DFT results

AuSbSe (C2/m) (at 2 GPa) was studied in PBEsol, where its volume equals 23.8 Å³ per atom.
MgSi2O5 (Cmcm) was studied in SG4, where its volume equals 9.4 Å³ per atom.